Computed values

## the reaction SiI2OCH(CH2N(CH3)2)(CH3)* → SiIOCH(CH2N(CH3)2)(CH3)* + I* on Si-terminated NiSi2(111)
rev-vdW-DF2 results
remark: this method missed its lab check
activation barrier from the adsorbed reactant: 0.57 eV